{"compound": "ordered Sc0.25In0.5Al0.25N", "space_group": "R-3m", "method": "DFT-PBEsol", "static εr": 38.1}
{"compound": "BeZn3Te4", "space_group": "I-42m", "system": "-2% biaxial strain in the (001) plane", "method": "DFT (r2SCAN)", "static εr": 9.9}
{"compound": "BaPdO3", "space_group": "P63mc", "system": "+1.2% uniaxial strain along [11-20]", "method": "DFT (r2SCAN)", "static εr": 15.1}
{"compound": "Sr2ThLi2Se5", "space_group": "C2/m", "method": "DFT (r2SCAN)", "static εr": 14.7}
{"compound": "ordered Ba2InAl0.5Ga0.5O5", "space_group": "Imm2", "method": "DFT (r2SCAN)", "static εr": 15.4}
{"compound": "lutetium niobate (LuNbO4)", "space_group": "C2/m", "method": "DFT-PBEsol", "static εr": 38.7, "experiment": "LuNbO4 (C2/c): static permittivity 17.4 (ceramic, microwave frequency (GHz))"}
{"compound": "Li2BaSnO4", "space_group": "I-42m", "method": "DFT (r2SCAN)", "static εr": 10.6}
{"compound": "BeZn4Se3Te2", "space_group": "Imm2", "system": "-1% uniaxial strain along [010]", "method": "DFT (r2SCAN)", "static εr": 9.7}
{"compound": "ordered Si0.5Ge0.5", "space_group": "P21", "method": "DFT-PBEsol", "remark": "doubtful", "static εr": 29.3}
{"compound": "magnesium nitride (Mg3N2)", "space_group": "P63/mmc", "method": "DFT (r2SCAN)", "static εr": 13.0}
{"compound": "Li2AlIrO4", "space_group": "P2/m", "method": "DFT (r2SCAN)", "static εr": 17.4}
{"compound": "BaMg2As2O8", "space_group": "R-3", "system": "at 4.5 GPa", "method": "r2SCAN+D4", "static εr": 8.2}